optPBE-vdW gives a GaB3N3P(11-20) slab (space group P3m1, no. 156) (5.8 Å thick layer) a valence band maximum below the vacuum level of 5.08 eV.

MACE-MPA-0+D3(BJ) (machine-learned potential) gives VOF2 (space group Imm2, no. 44) (remark: doubtful: it relaxed to a cell whose proportions differ from the given one's by over 8%) a volume of 13.6 A^3/atom.

r²SCAN gives Ag_Sn in LN-type SnZnO3 (1 of 8 replaced) a total magnetic moment per cell of 1 μB and a maximum spin magnetic moment on a single atom of 0.394 μB.

GGA-PBEsol gives a HfCuNS(11-20) slab (space group R-3m, no. 166) (3.6 Å thick layer) a computed Eg of 0.73 eV.

HSE predicts that neutral V_Sc in Al2ScLa (space group Fm-3m, no. 225) (simulation box of 32 atoms) has a DOS near EF (about ±0.4 eV) of 0.370 states/eV per atom.

WC gives an Ag5HfMg4(101) slab (space group P4/mmm, no. 123) (9.4 Å thick layer) (remark: doubtful: it includes the strain energy of another functional's geometry) a surface energy per unit area of 1.45 J/m2.

WC predicts that Al2HfSr3O9 (space group P-3m1, no. 164) has a DOS near EF (about ±0.4 eV) of 0.556 states/eV per atom.

HSE gives the (101) surface of Au8Al (space group I4/mmm) (10.8 Å film) a computed Eg of 0.00 eV.

r²SCAN predicts that Pb_Al in A15 AlMo3 (1 of 8 replaced) has a DOS near EF (about ±0.4 eV) of 0.453 states/eV per atom.

rev-vdW-DF2 predicts that As_Te (2-fold site) in a sheet of GeTe (1 of 16 replaced) (remark: doubtful: it includes the strain energy of another functional's geometry) has a ΔE_sub of 0.78 eV.

HSE gives a RuSrGe3(11-20) slab (space group P63/mmc, no. 194) (9.2 Å thick layer) (remark: doubtful: it includes the strain energy of another functional's geometry) a surface energy per unit area of 1.19 J/m2.

r²SCAN gives a Sn4CdSe5(100) slab (space group I4/m, no. 87) (9.3 Å thick layer) a valence band maximum below the vacuum level of 4.58 eV.

HSEsol+SOC gives a Ga3In2P5(100) slab (space group I-4m2, no. 119) (4.0 Å thick layer) a computed direct gap Eg,dir of 2.225 eV. Experimentally, Ga0.6In0.4P (alloy, F-43m) has a band gap of 1.85 eV (approximate; 30-35 nm film made by In ion implantation of GaP(111) and annealing).

rVV10 predicts that TaTe5 (space group Cmcm, no. 63) has an E_f of -0.09 eV atom⁻¹.

optB88-vdW predicts that neutral V_Ba (5-fold site) in Ba2OFAt (space group C2/m, no. 12) (simulation box of 30 atoms) has a total magnetic moment per cell of 1.987 μB and a maximum spin magnetic moment on a single atom of 0.444 μB.

LDA gives In_Cd (site 2 of 6) in ZnCd3S3Te (space group P1, no. 1) (1 of 12 replaced) (remark: doubtful: it includes the strain energy of another functional's geometry) a ΔE_sub of 0.66 eV.